Calculated properties

With r2SCAN, we obtain for CaSc6Se8 [Fm-3m] a Drude plasma energy ħΩ_p of 3.97 eV, a root-mean-square Fermi velocity of 6.03 ×10⁵ m/s and an interconnect figure of merit ρλ of 19.8 ×10⁻¹⁶ Ω m².